Task: estimate the r²SCAN+rVV10 result for one adsorbed Ti atom on a (111)-oriented Cu substrate compressed by 1.5% along both in-plane directions.
Answer: shortest interatomic distance to Cu at the equilibrium adsorption site (lowest in energy) 2.45 Å, zad − z_top(clean) at the lowest-energy site 1.93 Å, Bader charge at the preferred adsorption site 0.98 e and abs(μ_spin) on the adatom (Hirshfeld, lowest site) 1.89 Bohr magnetons